Mo2S3Se (space group #11) by HSE06 (remark: doubtful: it includes the strain energy of another functional's geometry) -> energy per atom referenced to the Pmm2 atomic arrangement -1.437 meV/atom
In2AlGaAs3Sb (space group #38), Amm2 order with 50% unlike pairs by AM05 (remark: doubtful: it includes the strain energy of another functional's geometry) -> energy per atom referenced to the Pmm2 atomic arrangement 8.351 meV/atom
InGaAsSb (space group P2221) by PET-OMat-S (machine-learned potential) -> energy per atom referenced to the Pmm2 atomic arrangement -0.489 meV/atom
Ga3AlAs4 (space group Fmm2) by PW91 (remark: doubtful: it includes the strain energy of another functional's geometry) -> energy per atom referenced to the Pmm2 atomic arrangement 0.419 meV/atom